First-principles data

r2SCAN predicts that tetragonal PtAu (space group P4/nmm, No. 129) has a DOS near EF (about ±0.2 eV) of 0.895 states/eV per atom and a mean Fermi velocity ⟨vF⟩ of 4.099 10⁵ m/s.
PBEsol gives orthorhombic Sr₂CaSe₃ (space group Cmcm, No. 63) a volume per atom of 28.5 Å^3/atom.